crystal & space group & functional & remark & energy of mixing ΔE_mix (reference states: Ge₂CO₂ and Si₂CO₂, both in space group I-4m2) [meV/atom] \\
\hline
ordered Si₁.₅Ge₀.₅CO₂ & #5 & rSCAN & doubtful: it includes the strain energy of another functional's geometry & -1.149 \\
ordered Si₀.₅Ge₁.₅CO₂ & #5 & optB88-vdW & doubtful: it includes the strain energy of another functional's geometry & -3.785 \\